a single Al adatom at an A step (with a square microfacet) of Cu(111) by r²SCAN+rVV10 → energy at the lower step edge relative to the terrace -0.845 eV
one adsorbed Rh atom at an A-type step (square microfacet) of Rh(111) with an alternating Rh–Mn step edge by RPBE (remark: the adatom is metastable, as it's lower once it enters or rearranges the surface; the added element's arrangement is assumed) → energy at the lower step edge relative to the terrace -1.030 eV
lone Ru adatom at an A step (square microfacet) of Ru(0001), with Ag at every third step-edge site by GGA-PBEsol (remark: the adatom is metastable, as it's lower once it enters or rearranges the surface; the added element's arrangement is assumed) → energy at the lower step edge relative to the terrace -1.103 eV
isolated Ir adatom at an Ti-alloyed B-type step edge on Ir(111) (Ti in alternate edge sites) by RPBE (remark: the adatom is metastable, as it's lower once it enters or rearranges the surface; the added element's arrangement is assumed) → energy at the lower step edge relative to the terrace -0.906 eV
isolated Ru(ads) at step B (triangular microfacet) of Co(0001) by RPBE → energy at the lower step edge relative to the terrace -0.705 eV
a single Ir adatom at a close-packed step of W(110) by r²SCAN+rVV10 (remark: the slab's magnetism may be an artefact) → energy at the lower step edge relative to the terrace -0.204 eV
single Mo adatom at an Sb-substituted close-packed step of Mo(110), with every second edge atom replaced by Sb by r²SCAN+rVV10 (remark: the adatom is metastable, as it's lower once it enters or rearranges the surface; the slab's magnetism may be an artefact; the added element's arrangement is assumed) → energy at the lower step edge relative to the terrace -0.298 eV